First-principles data

Compound & Symmetry & Case & experimental value & Functional & Remark & Result \\
\hline
MnFe2Ni3 & No. 123 & - & - & HSE & - & DOS within ~0.2 eV of EF 0.381 states/eV per atom; degree of spin polarisation around EF -48.69 %; maximum local spin moment 3.756 μ_B \\
Ta2W5 & No. 166 & (0001) slab, t_film = 12.9 Å & - & r²SCAN & - & DOS within ~0.2 eV of EF 0.607 states/eV per atom \\
FrMnSb & No. 129 & Si dopant on a Sb site (Si_{Sb}), 1 out of 8 & - & r²SCAN+rVV10 & - & calculated width of the largest electronic gap close to EF 0.602 eV; calculated electronic gap between occupied and empty levels 0.000 eV \\
Y3RuNi2 & No. 123 & (101) slab, t_film = 12.7 Å & - & GGA-PBEsol & - & specific surface energy 1.79 J/m² \\
ZrGaSe & P4/nmm & neutral Ga interstitial, 24-atom cell, from the pure elements & - & PET-MAD-S 1.6 (machine-learned potential) & - & formation enthalpy 1.39 eV \\
Hf2S3Te & - & 2D sheet & - & r²SCAN & - & electron affinity 4.96 eV \\
Cs2KAu3C6 & C2/m & - & - & GGA-PBEsol & doubtful: it relaxed to a cell whose proportions differ from the given one's by over 8% & CBM effective mass 0.37 m_e \\
ZrMoN2 & No. 148 & Nb dopant on a Zr site (Nb_{Zr}) (site 2 of 2), 1 out of 12 & - & HSE & - & energy of substitution 0.72 eV \\
Pd5Zn6 & No. 12 & - & - & GGA-PBEsol & doubtful: it relaxed to a cell whose proportions differ from the given one's by over 8% & calculated band-gap energy 0.00 eV \\
Au4Cu3In & No. 12 & neutral Cu antisite on the Au site (Cu_{Au}), pure-element reservoirs, 32-atom supercell & - & PET-OMAD-S (machine-learned potential) & - & formation enthalpy 0.22 eV \\
c-trizirconium tetranitride & - & - & band gap 1.6 eV (cubic (c-Zr3N4)) & r²SCAN & - & calculated width of the largest electronic gap close to EF 1.007 eV; calculated electronic gap between occupied and empty levels 1.007 eV \\
Y3AsS2 & No. 71 & neutral interstitial B (B_{i}), pure-element reservoirs, 30-atom supercell & - & r²SCAN & - & formation enthalpy 2.96 eV \\